gaseous Zn(SMe)2 / PBE0-D3(BJ) / Zn-S distance (centre to ligand) 2.143 Å / intrinsic atomic orbital charge on the central Zn 1.18 e / Bader charge on the central Zn 0.84 e